DFT results

1. bare W(110), full inhibitor layer of pyrrole (bound by pyrrole → C4H4N* + ½ H2), 1.48 nm² cell, 4.7 molecules per nm²: r²SCAN+rVV10 (remark: the full layer is unfavourable at 200 °C and 100 Pa) mean surface-adsorbate C-W bond length 2.38 Å, mean surface-adsorbate N-W bond length 2.09 Å, Bader charge of the largest adsorbed moiety of a molecule, averaged over the molecules -0.98 e, inhibitor-induced change in the dipole moment of the cell, relative to the uninhibited surface, positive if its positive end points away from the surface 1.20 e Å
2. underdense amorphous InGaZnO4 of density 4.75 g/cm³, O atom (neighbours Zn at 1.90 Å (which has 3 O), Ga at 1.94 Å (4 O), Zn at 1.98 Å (4 O), In at 2.48 Å (6 O)), quenched structure 2, no defects, broadening of 1 eV, energy axis shifted so the ZnO peak matches experiment: r²SCAN with a full core hole (remark: such values missed their lab check; a learned potential made the glass) oxygen K-edge XAS onset (0.25 Mb cross-section threshold) 532.28 eV, E_centroid (O K-edge XAS, 528–548 eV) 538.32 eV, O K-edge NEXAFS peak position (1st of 2) 534.3 eV, O K-edge XAS peak position (peak 2 of 2) 536.9 eV
3. AlN (aluminum nitride) (F-43m, no. 216), antiphase domain boundary on (110), laterally translated relative to the ideal structure, repeat distance of 30 Å: TASK on r²SCAN geometries (remark: not checked against measurements) calculated narrowing of the energy gap E_g 3.694 eV, ΔE_VBM (E_VBM minus that of the perfect crystal) 2.839 eV, conduction band offset relative to the perfect crystal (positive upward) -0.855 eV
4. polar orthorhombic (Pca21) ZrO2 with Y on 6.25% of the cation sites and compensating vacancies on 1.56% of the O sites, (001)-oriented film at -3% biaxial strain, single Zr30Y2O63 special quasirandom structure: r²SCAN+rVV10 (remark: not checked against measurements) mean static dielectric constant at fixed strain 23.6, low-frequency dielectric constant along the growth direction at constant strain 28.4, orientationally averaged ε_∞ 4.99, low-frequency dielectric constant along [100], the long axis, at constant strain 19.4, static relative permittivity ε_r along the b axis at constant strain 23.2, ε_33^S (static, polar axis c) 28.4
5. isolated system of one neutral lithium atom and one neutral selenium atom, most stable electronic state found, E = 0 for the dissociated atoms: scalar-relativistic Hartree-Fock (remark: not checked against measurements) interaction energy ΔE_int at 1.4 Å 4.965 eV, interaction energy ΔE_int at 1.5 Å 2.888 eV, interaction energy ΔE_int at 1.6 Å 1.426 eV, interaction energy ΔE_int at 1.8 Å -0.450 eV, interaction energy ΔE_int at 2 Å -1.477 eV
6. reaction Ru(chd)(CO)3* → Ru(CO)3* + chd* on Ru(0001) precovered with 3.8 NH per nm², 1.59 nm² cell, chd: 1,3-cyclohexadiene: optB88-vdW//rev-vdW-DF2 (remark: the same calculation in rev-vdW-DF2 missed its lab check on clean surfaces' barriers; the barrier may be too high, as the path starts above the reactants' lowest state; only an estimate, as no saddle converged; the clean surface's value is doubtful) ΔE_TS relative to the clean surface (gas-phase reference for both) 1.20 eV
7. Lu,Nb:HfO2, orthorhombic Pbcn, 12.5% Lu + 12.5% Nb on cation sites, relaxed lattice parameters and positions (zero stress), one Hf24Lu4Nb4O64 SQS, no configurational averaging: r²SCAN+rVV10 average effective coordination number of Lu 5.8, average bond distance of Lu to its bonded neighbors 2.182 Å, average effective coordination number of Hf 5.8, average bond distance of Hf to its bonded neighbors 2.079 Å, average effective coordination number of Nb 5.5, average bond distance of Nb to its bonded neighbors 1.977 Å
8. Zr-doped SrTiO3 perovskite (1 Zr replacing Ti per 4 f.u.), stress-free, space group P1, pseudocubic axes a ≤ b ≤ c: LDA (remark: not checked against measurements) unit-cell edge length a 3.881 Å, lattice parameter b 3.889 Å, unit-cell dimension c 3.955 Å, V/f.u. 59.69 Å^3, mean metal–anion–metal bridging angle between octahedra 166.3 degrees, maximum deviation from 90° of the angles between lattice vectors 0.2 degrees
9. TiN (titanium nitride) (Fm-3m, no. 225), random substitution of nitrogen by hydrogen, c = 5.8/100 per lattice site, or 12% relative to N sites only, static ions, directional average: r²SCAN + Kubo-Greenwood on PBEsol geometries (remark: not checked against measurements) residual resistivity ρ_0 67.7 μΩ·cm, concentration-normalised residual resistivity of the defects 12 μΩ cm per % of sites
10. silver replacing aluminum at a Σ5 (310)[001] symmetrical tilt boundary in CsCl-structured RuAl, segregant areal density 1.18 nm^-2: r2SCAN min. Ag-Al interatomic distance, d_min 2.39 Å, min. Ag-Ru interatomic distance, d_min 2.73 Å, Bader charge of the Ag solute -0.52 e, GB expansion along the plane normal, referenced to the clean GB 0.02 Å
11. Ti-substituted In2O3 (Ia-3, 3.12% of In atoms replaced, dopant density 9.5×10²⁰ cm⁻³), periodically repeated neutral dopants, site with 6 O neighbors and point symmetry 2, r2SCAN lattice constants of the pristine host, no SOC: LAK on r²SCAN geometries (remark: not checked against measurements; another form is close in energy, and other methods may prefer it) penetration of the Fermi level into the rigid conduction band of the undoped host filled with as many electrons 1.172 eV, g(E_F) of the undoped host in the rigid-band model at equal electron concentration 1.6e+21 per eV per cm³
12. β-Ga2O3, substitutional erbium impurity at the gallium site, oct. Ga site, uncharged, defect conc. 1E20/cm³: HSE06 (partly with r²SCAN force constants) + T-matrix and Boltzmann transport (remark: the same calculation in r2SCAN missed its lab check) average phonon-defect scattering rate at 1.5 THz 5.0 ns⁻¹, average phonon-defect scattering rate at 2 THz 78 ns⁻¹, average phonon-defect scattering rate at 3 THz 91 ns⁻¹, average phonon-defect scattering rate at 4 THz 67 ns⁻¹, average phonon-defect scattering rate at 6 THz 53 ns⁻¹
13. quartz (O2Si) (P3_221, no. 154), substitutional carbon impurity at the silicon site next to a substitutional nitrogen impurity at the oxygen site, charge 0, spin 1/2, about C1 symmetry, nucleus: Si with 3 O at 1.61 to 1.62 Å and 1 N at 1.74 Å, 1.74 Å from the atom with the most spin: r²SCAN on HSE06 geometries integrated spin magnetization in the atom's Voronoi volume 0.006 electrons
14. the first transition state in the aqueous oxidation of the Si-Si bond of Si(AsH2)(SiH3)(OH)-SiH3 (a cluster model of silicon with arsenic) by peracetic acid, 3 further explicit waters, etchant at 1 mol/L, multistep oxidation; at this point: Si-O forms and H transfer: ωB97M-V/SMD//B3LYP-D4 Wiberg bond index of the Si–Si bond to the leaving group 0.95, intrinsic atomic orbital partial charge on the central silicon atom 0.71 e, q_IAO(leaving Si) 0.35 e, Wiberg index of the developing Si···O bond 0.22
15. distorted cubic TaN(100) without adsorbates, N atom (bonded to 2 C and Si, and to Ta of the surface) of intact adsorbed SiMe3(NMe2), adsorbate coverage of 0.65 per nm²: r²SCAN+rVV10 (remark: the thin slab distorts; the surface is metastable, as it has a lower form; at best metastable, as a reacted form is lower) nitrogen–carbon bond length 1.49 Å, nitrogen–silicon bond length 1.82 Å, r(N_ads–Ta_surf) 2.46 Å, z − z(top heavy atom of the adsorbate-free surface) 1.8 Å
16. amorphous phase of In-Ga-Zn-O with 2:1:2 cation stoichiometry, In atom (bonded to 5 O; to 6 O without the defect; 2.37 Å from the defect) at an O vacancy holding one H (charge -1; as H on metal; the missing O was bonded to 3 In and 1 Ga; nearest metals Ga at 1.6 Å, In at 2.2 Å, In at 2.4 Å, In at 2.5 Å and Ga at 3.4 Å): r2SCAN (remark: not checked against measurements; a learned potential made the glass; it may ionize in a larger cell; metals trap two of the electrons, and in HSE06 such forms are almost never as stable as charge +1; includes a lasting rearrangement of the glass; without the cell's charged background, about 0.2 eV higher per unit of positive charge; with the core hole its sign may differ) In 1s BE shift (initial state only) vs. mean In BE of the defect-free film -0.13 eV, initial-state contribution to the In 1s binding energy shift, referenced to the same atom with no defect present 0.38 eV
17. amorphous phase of In-Ga-Zn-O with 4:2:3 cation stoichiometry, O atom (bonded to 3 In and 1 Zn; 3.73 Å from the defect) at an O vacancy holding one H (charge -1; as H on metal; the missing O was bonded to 3 In and 1 Zn; nearest metals In at 1.9 Å, In at 2.2 Å, In at 2.2 Å, In at 2.4 Å and Zn at 2.9 Å): r2SCAN (remark: such values missed their lab check; a learned potential made the glass; it may ionize in a larger cell; metals trap two of the electrons, and in HSE06 such forms are almost never as stable as charge +1) ¹⁷O quadrupolar coupling constant C_Q -1.71 MHz, η (EFG) 0.52
18. isolated system of one neutral helium atom and one neutral tungsten atom, spin treatment: unrestricted, state: lowest found: scalar-relativistic r²SCAN S² expectation value at an internuclear distance of 1.4 Å 6.08, S² expectation value at an internuclear distance of 1.5 Å 6.11, S² expectation value at an internuclear distance of 1.6 Å 12, S² expectation value at an internuclear distance of 1.8 Å 12, S² expectation value at an internuclear distance of 2 Å 12, S² expectation value at an internuclear distance of 2.2 Å 12
19. amorphous phase of In-Ga-Zn-O with 1:2:1 cation stoichiometry, O atom (bonded to 3 Ga; 2.62 Å from the defect) at interstitial H (charge +1; as a hydroxyl; nearest metals Ga at 2.4 Å, Ga at 2.4 Å, Zn at 2.4 Å, Ga at 2.7 Å and Zn at 2.8 Å): LAK on r²SCAN geometries (remark: such values missed their lab check; a learned potential made the glass) ¹⁷O quadrupolar coupling constant C_Q 4.15 MHz
20. Mo(C6H6)2 on the (321) surface of molybdenum: optB88-vdW//rev-vdW-DF2 (remark: the same calculation in rev-vdW-DF2 missed its lab check on binding energies) adsorption free energy in the harmonic approximation at 200 °C and 10 Pa -3.42 eV, adsorption free energy in the harmonic approximation at 300 °C and 10 Pa -3.16 eV, adsorption free energy in the harmonic approximation at 400 °C and 10 Pa -2.90 eV
21. m-HfO2, substitutional tungsten impurity at the hafnium site, most stable configuration of each charge state: DD-r²SCAN (remark: not checked against measurements) lowest principal elastic dipole moment at charge +2 and E_F = E_v (positive sign: defect expands the lattice) -13.7 eV, elastic dipole P_mid (intermediate eigenvalue, positive for outward expansion of the crystal), charge +2, E_F = VBM -5.4 eV, highest elastic dipole principal value for the defect with charge +2, Fermi level at the top of the valence band (expansion positive) -2.9 eV
22. gaseous TiCpCl2, name: dichloro(cyclopentadienyl)titanium: ωB97M-V//ωB97X-D3(BJ) proportion of Ti 3d character in the vertically ionised molecular orbital 84 %, proportion of Ti 4s character in the vertically ionised molecular orbital 6 %, contribution from outside the free atoms' occupied shells to the orbital emptied by vertical ionisation 5 %, RMS radius of the orbital vacated by vertical ionization 1.2 Å
23. the reaction Al(CH3CH(CH3)O)(C2H5)* → Al(C2H5)* + CH3CH(CH3)O* on Al-terminated γ-TiAl(110): harmonic transition-state theory on r²SCAN+rVV10//rev-vdW-DF2 (remark: the same calculation in rev-vdW-DF2 missed its lab check on barriers; the slab's lower magnetic state isn't used) log10 of the forward rate constant in s⁻¹ at 200 °C 5.8, log10 of the forward rate constant in s⁻¹ at 300 °C 7.0, log10 of the forward rate constant in s⁻¹ at 400 °C 7.8, log10 of the reverse rate coefficient in s⁻¹ per surface site at 300 °C, for unit coverages of the reacting species 8.2
24. free-standing (111) slab of nonpolar orthorhombic (Pbcn) Hf0.5Zr0.5O2 with 5 cation layers, +3% equibiaxial strain, adsorbate-free, plane-by-plane Hf/Zr alternation, hkl relative to a 4.9 × 5.7 × 5.2 Å cell: r²SCAN+rVV10 (remark: not checked against measurements) energy of the bulk counterpart under the same strain above the strain-free bulk P21/c phase 193.9 meV per cation